Y2SbO2 (space group I4/mmm, No. 139) | SevenNet-l3i5 (machine-learned potential) | elastic constant C44: 12.76 GPa | Poisson's ratio (Hill average): 0.353 | longitudinal speed of sound in a polycrystal: 4.449 km/s | transverse speed of sound in a polycrystal: 2.122 km/s | elastic Debye temperature: 261.2 K
Mn3Pb (space group P63/mmc, No. 194) | SevenNet-0 (machine-learned potential) | elastic constant C44: 28.65 GPa | Poisson's ratio (Hill average): 0.261 | longitudinal speed of sound in a polycrystal: 3.553 km/s | transverse speed of sound in a polycrystal: 2.021 km/s | elastic Debye temperature: 260.8 K
CoNiCu2 (space group I-4m2) | MACE-MPA-0 (machine-learned potential) | elastic constant C44: 105.6 GPa | Poisson's ratio (Hill average): 0.304 | longitudinal speed of sound in a polycrystal: 5.474 km/s | transverse speed of sound in a polycrystal: 2.907 km/s | elastic Debye temperature: 429.4 K
TiNb2Mo5 (space group I4/mmm, No. 139) | PET-OMAD-S (machine-learned potential) | elastic constant C44: 42.93 GPa | Poisson's ratio (Hill average): 0.372 | longitudinal speed of sound in a polycrystal: 5.516 km/s | transverse speed of sound in a polycrystal: 2.493 km/s | elastic Debye temperature: 333.7 K
Pd2CuAl4 (space group P4/mmm) | PET-MAD-S 1.6 (machine-learned potential) | elastic constant C44: 71.28 GPa | Poisson's ratio (Hill average): 0.316 | longitudinal speed of sound in a polycrystal: 5.685 km/s | transverse speed of sound in a polycrystal: 2.947 km/s | elastic Debye temperature: 397.0 K
NaLiHfF6 (space group P312, No. 149) | PET-MAD-S 1.6 (machine-learned potential) | elastic constant C44: 39.45 GPa | Poisson's ratio (Hill average): 0.271 | longitudinal speed of sound in a polycrystal: 4.430 km/s | transverse speed of sound in a polycrystal: 2.483 km/s | elastic Debye temperature: 357.0 K
NdNiSi3 (space group I4mm, No. 107) | SevenNet-0 (machine-learned potential) | elastic constant C44: 28.38 GPa | Poisson's ratio (Hill average): 0.369 | longitudinal speed of sound in a polycrystal: 5.144 km/s | transverse speed of sound in a polycrystal: 2.343 km/s | elastic Debye temperature: 308.7 K
YNiSi (space group P4/nmm, No. 129) | PET-OMat-S (machine-learned potential) | elastic constant C44: 53.82 GPa | Poisson's ratio (Hill average): 0.276 | longitudinal speed of sound in a polycrystal: 5.503 km/s | transverse speed of sound in a polycrystal: 3.062 km/s | elastic Debye temperature: 389.7 K
KRbMg2As2 (space group P4mm, No. 99) | PET-OMAD-S (machine-learned potential) | elastic constant C44: 12.57 GPa | Poisson's ratio (Hill average): 0.227 | longitudinal speed of sound in a polycrystal: 3.842 km/s | transverse speed of sound in a polycrystal: 2.284 km/s | elastic Debye temperature: 250.0 K
GaAlTe3 (space group R3c, No. 161) | PBEsol | elastic constant C44: 12.70 GPa | Poisson's ratio (Hill average): 0.360 | longitudinal speed of sound in a polycrystal: 3.668 km/s | transverse speed of sound in a polycrystal: 1.716 km/s | elastic Debye temperature: 192.1 K
Ta3Ti3N4 (space group P4mm, No. 99) | PET-OMat-S (machine-learned potential) | elastic constant C44: 84.76 GPa | Poisson's ratio (Hill average): 0.308 | longitudinal speed of sound in a polycrystal: 6.057 km/s | transverse speed of sound in a polycrystal: 3.193 km/s | elastic Debye temperature: 464.4 K
Hg3S2Te (space group R3m, No. 160) | PET-OMAD-S (machine-learned potential) | elastic constant C44: 9.71 GPa | Poisson's ratio (Hill average): 0.389 | longitudinal speed of sound in a polycrystal: 2.890 km/s | transverse speed of sound in a polycrystal: 1.232 km/s | elastic Debye temperature: 136.2 K
Ga2AlP2As (space group P-3m1, No. 164) | PET-OMAD-S (machine-learned potential) | elastic constant C44: 49.68 GPa | Poisson's ratio (Hill average): 0.306 | longitudinal speed of sound in a polycrystal: 5.366 km/s | transverse speed of sound in a polycrystal: 2.836 km/s | elastic Debye temperature: 366.9 K
MgB2SiO6 (space group R-3, No. 148) | MACE-MPA-0 (machine-learned potential) | elastic constant C44: 62.66 GPa | Poisson's ratio (Hill average): 0.240 | longitudinal speed of sound in a polycrystal: 9.675 km/s | transverse speed of sound in a polycrystal: 5.661 km/s | elastic Debye temperature: 915.0 K
Ni2PtPd (space group P4/mmm, No. 123) | SevenNet-0 (machine-learned potential) | elastic constant C44: 93.34 GPa | Poisson's ratio (Hill average): 0.371 | longitudinal speed of sound in a polycrystal: 4.667 km/s | transverse speed of sound in a polycrystal: 2.116 km/s | elastic Debye temperature: 299.3 K
BaHgSbH (space group P4/nmm, No. 129) | PET-MAD-S 1.6 (machine-learned potential) | elastic constant C44: 21.87 GPa | Poisson's ratio (Hill average): 0.283 | longitudinal speed of sound in a polycrystal: 2.690 km/s | transverse speed of sound in a polycrystal: 1.479 km/s | elastic Debye temperature: 167.8 K